Calculations on Fe substituting for Si (site 4 of 4) in TiSiC2 (P3m1) (1 in 12) with DFT (r2SCAN) yield a net magnetic moment of the simulation cell (spin only) of 3.998 μB and a highest spin magnetic moment among all atomic sites of 3.070 μB. Calculations on As substituting for S (site 7 of 7) in Sn4S7Se (Pm) (1 in 14) with r2SCAN+rVV10 (remark: doubtful) yield a net magnetic moment of the simulation cell (spin only) of 1 μB. Calculations on P substituting for C (site 1 of 3) in 6H-SiC (P63mc) (1 in 24) with PBE0 (remark: doubtful) yield a net magnetic moment of the simulation cell (spin only) of 0.500 μB and a highest spin magnetic moment among all atomic sites of 0.009 μB. With SCAN, we obtain for a neutral missing N atom (site 1 of 8) in GeSi2N4 (Pm, monoclinic) (simulation box of 28 atoms) a net magnetic moment of the simulation cell (spin only) of 0.958 μB and a highest spin magnetic moment among all atomic sites of 0.156 μB. With DFT-PBEsol, we obtain for a neutral W-on-Zn antisite in monoclinic ZnWO4 (simulation box of 24 atoms) (remark: doubtful: the moment doesn't fit the electron count, so bands are partly filled on this k-mesh) a net magnetic moment of the simulation cell (spin only) of 1.624 μB and a highest spin magnetic moment among all atomic sites of 0.748 μB. Calculations on the neutral As self-interstitial in Al2PAs (R3m, rhombohedral) (simulation box of 28 atoms) with DFT (LDA) (remark: doubtful) yield a net magnetic moment of the simulation cell (spin only) of 0.074 μB and a highest spin magnetic moment among all atomic sites of 0.011 μB. Calculations on Ti substituting for Fe in ScBi2FeO6 (R3) (1 in 4) with DFT-PBE yield a net magnetic moment of the simulation cell (spin only) of 14 μB and a highest spin magnetic moment among all atomic sites of 3.844 μB. With DFT-PBE, we obtain for an Al substitutional on Si (6-fold site) in Ge3Si3N8 (Imm2, orthorhombic) (on 1 of 6 sublattice sites) a net magnetic moment of the simulation cell (spin only) of 0.909 μB and a highest spin magnetic moment among all atomic sites of 0.068 μB.